- alpha-W₂C (P-3m1): r2SCAN basal-plane ρe-ph at room temperature 20.50 μΩ-cm, e-ph resistivity at room temperature (I ∥ c) 11.79 μΩ-cm, electron-phonon coupling constant λ 0.787, electronic mean free path at room temperature 4.676 nm; vs measured: W2C (phase not stated): resistivity = 76 μΩ cm
- Cu₃Se₂ (R32), in the Pd₃Se₂ lattice: r2SCAN (remark: doubtful) basal-plane ρe-ph at room temperature 225.8 μΩ-cm, e-ph resistivity at room temperature (I ∥ c) 285.7 μΩ-cm, electron-phonon coupling constant λ 1.555, electronic mean free path at room temperature 1.039 nm
- Sc₂O (P-3m1): r2SCAN basal-plane ρe-ph at room temperature 57.27 μΩ-cm, e-ph resistivity at room temperature (I ∥ c) 51.35 μΩ-cm, electron-phonon coupling constant λ 0.606, electronic mean free path at room temperature 2.354 nm
- LaAl₂SiSn (P3m1): r2SCAN basal-plane ρe-ph at room temperature 26.72 μΩ-cm, e-ph resistivity at room temperature (I ∥ c) 251.1 μΩ-cm, electron-phonon coupling constant λ 0.512, electronic mean free path at room temperature 5.615 nm
- PdHfGe (P-6m2): r2SCAN basal-plane ρe-ph at room temperature 36.04 μΩ-cm, e-ph resistivity at room temperature (I ∥ c) 16.05 μΩ-cm, electron-phonon coupling constant λ 0.432, electronic mean free path at room temperature 7.598 nm
- Al₂CuV (P4/mmm): r2SCAN basal-plane ρe-ph at room temperature 9.372 μΩ-cm, e-ph resistivity at room temperature (I ∥ c) 9.184 μΩ-cm, electron-phonon coupling constant λ 0.119, electronic mean free path at room temperature 19.67 nm
- YPdZnGe2 (I-4m2), on the lattice of YPdZnSi2: r2SCAN basal-plane ρe-ph at room temperature 14.57 μΩ-cm, e-ph resistivity at room temperature (I ∥ c) 17.71 μΩ-cm, electron-phonon coupling constant λ 0.268, electronic mean free path at room temperature 14.17 nm
- Zr₂Se (P6₃/mmc): PBEsol (remark: doubtful) basal-plane ρe-ph at room temperature 76.16 μΩ-cm, e-ph resistivity at room temperature (I ∥ c) 183.6 μΩ-cm, electron-phonon coupling constant λ 0.334, electronic mean free path at room temperature 3.405 nm
- Al₅CoRu₄ (P4/mmm): r2SCAN basal-plane ρe-ph at room temperature 7.966 μΩ-cm, e-ph resistivity at room temperature (I ∥ c) 14.27 μΩ-cm, electron-phonon coupling constant λ 0.341, electronic mean free path at room temperature 9.152 nm
- ZnNiAgSr (R3m): r2SCAN (remark: doubtful) basal-plane ρe-ph at room temperature 16.02 μΩ-cm, e-ph resistivity at room temperature (I ∥ c) 83.12 μΩ-cm, electron-phonon coupling constant λ 0.403, electronic mean free path at room temperature 7.748 nm
- AgNbHf (P4/nmm): PBEsol basal-plane ρe-ph at room temperature 19.28 μΩ-cm, e-ph resistivity at room temperature (I ∥ c) 40.40 μΩ-cm, electron-phonon coupling constant λ 0.546, electronic mean free path at room temperature 4.612 nm
- Mg3AuAg2 (P4/mmm): r2SCAN basal-plane ρe-ph at room temperature 4.976 μΩ-cm, e-ph resistivity at room temperature (I ∥ c) 5.470 μΩ-cm, electron-phonon coupling constant λ 0.276, electronic mean free path at room temperature 20.48 nm
- AlSc₃C (P6₃/mmc), in the Sc₃AlO lattice: PBEsol (remark: doubtful) basal-plane ρe-ph at room temperature 51.63 μΩ-cm, e-ph resistivity at room temperature (I ∥ c) 44.84 μΩ-cm, electron-phonon coupling constant λ 0.129, electronic mean free path at room temperature 9.441 nm
- Ti₄CN₃ (P-3m1): r2SCAN basal-plane ρe-ph at room temperature 41.12 μΩ-cm, e-ph resistivity at room temperature (I ∥ c) 16.92 μΩ-cm, electron-phonon coupling constant λ 0.551, electronic mean free path at room temperature 4.886 nm
- MoP (P-6m2), +0.5% biaxial strain in the (0001) plane: r2SCAN basal-plane ρe-ph at room temperature 12.79 μΩ-cm, e-ph resistivity at room temperature (I ∥ c) 9.376 μΩ-cm, electron-phonon coupling constant λ 0.281, electronic mean free path at room temperature 10.37 nm
- InCa₂ (I4/mmm): PBEsol (remark: doubtful) basal-plane ρe-ph at room temperature 27.68 μΩ-cm, electron-phonon coupling constant λ 0.395